First-principles data

GW (G0W0 from r2SCAN) predicts that RbMgAsBr3Cl3 [P1] has a calculated energy band gap of 5.21 eV.
DFT-PBEsol gives SrRu2S4O2 [C2] (+2% equibiaxial strain in (001), other strain components zero) (remark: without LO-TO splitting) a highest-frequency Γ mode without LO–TO splitting of 531 1/cm.
DFT (r2SCAN) predicts that NaIF6 [R-3] has an E_form of -2.00 eV per atom.
DFT (r2SCAN) gives NiRhAl2 [R3m] a crystallographic density Dx of 6.607 g cm⁻³, a mean nearest-neighbour distance of 2.452 Å, a unit cell dimension a of 2.775 Å, a lattice parameter c of 24.37 Å and a mean Rh-site bond distance (CN = 12) of 2.671 Å.